## extra molybdenum atom in CH2-bridged organosilicate glass (SiCOH) with a CH2 bridge fraction of 0.25, charge 0, mean over cells' lowest sites
DD-PBE0 on r2SCAN geometries results
remark: not checked against measurements; the glass is a bond-switching model; this method may prefer other sites
solution energy with a gas-phase Mo atom as reference: -0.23 eV

## non-crystalline AlN, one Ar atom, at one cell's lowest site, centred 1.45 Å from the nearest atom of the undisturbed glass, closest contact Ar to Al 2.47 Å
r2SCAN on r2SCAN+rVV10 geometries results
remark: not checked against measurements; a learned potential made the glass; bonds of the glass change; counted from a lower form of the glass
insertion energy (from the gas phase, negative when bound): 3.03 eV

## borophosphosilicate glass (BPSG) with 3 B and 2 P atoms per 14 Si atoms (Si28B6P4O75 cell), one He atom, at one cell's lowest site, centred 3.15 Å from the nearest atom of the undisturbed glass, closest contact He to O 3.16 Å
r2SCAN+rVV10 results
remark: not checked against measurements; the glass is a bond-switching model
insertion energy (from the gas phase, negative when bound): -0.05 eV
ZPE term in the dissolution energy: 0.01 eV

## pentatitanium trisilicide (Ti5Si3) (space group P63/mcm, No. 193), substitutional W on the Ti site (WTi), the lowest of the inequivalent sites, rich limits set by the pure elements or spontaneous vacancies, ignoring other compounds
RPBE on r2SCAN geometries results
remark: not checked against measurements
dissolution energy of W from bulk W (Ti-rich): 0.49 eV
dissolution energy of W from bulk W (Si-rich): -0.71 eV

## iridium (Ir) (space group Fm-3m, No. 225), vacancy-trapped fluorine, F next to 9 Ir, including the vacancy's formation, F taken from HF with release of H2
r2SCAN+rVV10 on rescaled r2SCAN geometries results
remark: not checked against measurements
E_sol (no ZPE): 4.57 eV
ΔE_sol (with r2SCAN ZPE correction): 4.50 eV

## interstitial Li in p-OSG (SiCOH), CH3/Si = 2/3, charge 0, mean over cells' lowest sites
r2SCAN+rVV10 on r2SCAN geometries results
remark: not checked against measurements; the glass is a bond-switching model
E_sol vs. bulk Li: 0.91 eV
solution energy with a gas-phase Li atom as reference: -0.71 eV

## zirconium boride (ZrB2) (space group P6/mmm, No. 191), W interstitial defect (W_i)
r²SCAN results
remark: not checked against measurements; may not be converged with the cell's size; it pushes an atom of B off its site
impurity formation energy of W with μ_W = E_bulk(W): 12.65 eV

## Nb2N (space group P-31m), Co on Nb's site, rich limits set by the pure elements or spontaneous vacancies, ignoring other compounds
optB86b-vdW on r2SCAN geometries results
remark: not checked against measurements
dissolution energy of Co from bulk Co (Nb-rich): 2.42 eV
dissolution energy of Co from bulk Co (N-rich): 0.85 eV

## an extra Zn atom in amorphous SiOₓ with x = 1.5, charge 0, mean over cells' lowest sites
r²SCAN results
remark: not checked against measurements; the glass is a bond-switching model
E_sol vs. bulk Zn: 1.36 eV
solution energy with a gas-phase Zn atom as reference: -0.11 eV

## titanium trialuminide (TiAl3) (space group I4/mmm, No. 139), substitutional Au on the Al site (AuAl), the lowest of the inequivalent sites, rich limits set by the pure elements or spontaneous vacancies, ignoring other compounds
PBEsol on r2SCAN geometries results
remark: not checked against measurements
dissolution energy of Au from bulk Au (Ti-rich): -0.52 eV
dissolution energy of Au from bulk Au (Al-rich): 0.01 eV

## Ni3Al (space group Pm-3m), F trapped at a vacancy of Ni, F next to 1 Al and 2 Ni, including the vacancy's formation, F taken from F2 gas, removed Ni referred to the pure element
PBEsol on rescaled r2SCAN geometries results
remark: not checked against measurements; run without spin, though r2SCAN would give the crystal moments
E_sol (no ZPE): 0.24 eV
ΔE_sol (with r2SCAN ZPE correction): 0.25 eV

## non-crystalline SiBCN with 8 atom % H (represented by Si28B24N54C8H10), one He atom, at one cell's lowest site, centred 3 Å from the nearest atom of the undisturbed glass, closest contact He to H 3.01 Å
PBE0-D3(BJ) on r2SCAN+rVV10 geometries results
remark: not checked against measurements; the glass is a bond-switching model
insertion energy (from the gas phase, negative when bound): -0.05 eV

## Sr atom dissolved interstitially in amorphous InGaZnO4, charge +2, Fermi level at mid-gap, mean over cells' lowest sites
r²SCAN results
remark: not checked against measurements; a learned potential made the glass
E_sol vs. bulk Sr: -5.79 eV
solution energy with a gas-phase Sr atom as reference: -7.62 eV

## one extra Zn atom in 7% F fluorosilicate glass (SiOF), charge +2, Fermi level at mid-gap, mean over cells' lowest sites
PBEsol on r2SCAN geometries results
remark: not checked against measurements; the glass is a bond-switching model
E_sol vs. bulk Zn: 3.21 eV
solution energy with a gas-phase Zn atom as reference: 1.63 eV

## an extra Al atom in amorphous SiOₓ with x = 1.75, charge +1, Fermi level at mid-gap, mean over cells' lowest sites
r2SCAN+rVV10 on r2SCAN geometries results
remark: not checked against measurements; the glass is a bond-switching model
E_sol vs. bulk Al: 1.50 eV
solution energy with a gas-phase Al atom as reference: -2.24 eV

## non-crystalline ZrO2, one He atom, at one cell's lowest site, centred 2.38 Å from the nearest atom of the undisturbed glass, closest contact He to O 2.45 Å
r2SCAN+rVV10 results
remark: not checked against measurements; a learned potential made the glass
insertion energy (from the gas phase, negative when bound): 0.16 eV
ZPE term in the dissolution energy: 0.05 eV

## AuAl2 (space group Fm-3m), Cl trapped at a vacancy of Au, Cl next to 8 Al, including the vacancy's formation, Cl taken from HCl with release of H2, removed Au referred to the pure element
r²SCAN results
remark: not checked against measurements
E_sol (no ZPE): 3.40 eV

## amorphous hydrogenated silicon nitride (SiN:H) with 20 atomic percent hydrogen (simulation cell Si44N62H26), one HF molecule, at one cell's lowest site, centred 2.15 Å from the nearest atom of the undisturbed glass, closest contact H to N 1.58 Å
rev-vdW-DF2 on r2SCAN+rVV10 geometries results
remark: not checked against measurements; the glass is a bond-switching model; for the intact gas, which may also react with the glass
insertion energy (from the gas phase, negative when bound): -0.89 eV

## Si36O75H6 model of amorphous SiO2 with a 1:6 OH-to-Si ratio, one CH4 molecule, at one cell's lowest site, centred 3.34 Å from the nearest atom of the undisturbed glass, closest contact H to H 2.57 Å
PBE0-D3(BJ) on r2SCAN+rVV10 geometries results
remark: not checked against measurements; the glass is a bond-switching model
insertion energy (from the gas phase, negative when bound): -0.37 eV

## single Na impurity atom in densified SiO2 glass, charge +1, Fermi level at mid-gap, mean over cells' lowest sites
r²SCAN results
remark: not checked against measurements; the glass is a bond-switching model
E_sol vs. bulk Na: -1.93 eV
solution energy with a gas-phase Na atom as reference: -3.00 eV

## elemental ruthenium (Ru) (space group P63/mmc, No. 194), substitutional Hf (HfRu)
PBEsol on r2SCAN geometries results
remark: not checked against measurements
impurity formation energy of Hf with μ_Hf = E_bulk(Hf): -0.54 eV

## an extra Zn atom in amorphous silicon oxycarbide with 9% C and no H, charge +2, Fermi level at mid-gap, mean over cells' lowest sites
DD-PBE0 on r2SCAN geometries results
remark: not checked against measurements; the glass is a bond-switching model
solution energy with a gas-phase Zn atom as reference: 1.03 eV

## Mo2N (space group I41/amd), Al on Mo's site
optB86b-vdW on r2SCAN geometries results
remark: not checked against measurements; the host's order may not be its lowest; the perfect host can distort, which makes this less sure; may not be converged with the cell's size
solution energy of Al relative to bulk Al and bulk Mo: -0.50 eV

## titanium diboride (TiB2) (space group P6/mmm, No. 191), Si interstitial defect (Si_i)
optB86b-vdW on r2SCAN geometries results
remark: not checked against measurements; may not be converged with the cell's size; it pushes an atom of B off its site
impurity formation energy of Si with μ_Si = E_bulk(Si): 8.22 eV

## methylated silica glass (SiCOH) with three Si atoms for every two methyl groups (simulation cell Si27C18O45H54), one Cl2 molecule, at one cell's lowest site, centred 2.29 Å from the nearest atom of the undisturbed glass, closest contact Cl to O 2.71 Å
r2SCAN+rVV10 results
remark: not checked against measurements; the glass is a bond-switching model; for the intact gas, which may also react with the glass
insertion energy (from the gas phase, negative when bound): -0.49 eV
ZPE term in the dissolution energy: 0.02 eV

## amorphous SiO2 of ordinary density, built by bond switching, one Kr atom, at one cell's lowest site, centred 2.85 Å from the nearest atom of the undisturbed glass, closest contact Kr to O 3.00 Å
PBE0-D3(BJ) on r2SCAN+rVV10 geometries results
remark: not checked against measurements; the glass is a bond-switching model
insertion energy (from the gas phase, negative when bound): -0.10 eV

## extra Al atom in H-free amorphous silicon oxycarbide with 9% C, charge +3, Fermi level at mid-gap, mean over cells' lowest sites
r²SCAN results
remark: not checked against measurements; the glass is a bond-switching model
E_sol vs. bulk Al: 3.14 eV
solution energy with a gas-phase Al atom as reference: -0.45 eV

## Ge atom dissolved interstitially in amorphous SiO2, charge +1, Fermi level at mid-gap, mean over cells' lowest sites
DD-PBE0 on r2SCAN geometries results
remark: not checked against measurements; a learned potential made the glass
solution energy with a gas-phase Ge atom as reference: -1.33 eV

## an extra Y atom in amorphous TaN, relaxed from the largest voids, mean over sites
RPBE on r2SCAN geometries results
remark: not checked against measurements; a learned potential made the glass
E_sol vs. bulk Y: -0.74 eV

## WSi2 (space group I4/mmm), Co on W's site, rich limits set by the pure elements or spontaneous vacancies, ignoring other compounds
r²SCAN results
remark: not checked against measurements; may not be converged with the cell's size; the lone guest isn't fully relaxed
dissolution energy of Co from bulk Co (W-rich): 1.70 eV
dissolution energy of Co from bulk Co (Si-rich): 0.76 eV

## elemental tantalum (Ta) (space group Im-3m, No. 229), Mn interstitial defect (Mn_i)
r²SCAN results
remark: not checked against measurements
impurity formation energy of Mn with μ_Mn = E_bulk(Mn): 3.24 eV

## Ti2AlC (space group P63/mmc, No. 194), substitutional Ag on the Ti site (AgTi)
r²SCAN results
remark: not checked against measurements
solution energy of Ag relative to bulk Ag and bulk Ti: 3.74 eV